Formula	Space group	Functional	V/N [Å^3/atom]
PuTh3Sr4N8	R-3m, #166	DFT (r2SCAN)	17.9